Computed values

crystal, symmetry, theory, remark, energy of mixing from In2Hf2O7 and Y2Hf2O7 in the C2/m structure [meV/atom]
YInHf2O7, C2, SevenNet-0 (machine-learned potential), doubtful: the cell and its end members may not have kept one structure, 0.710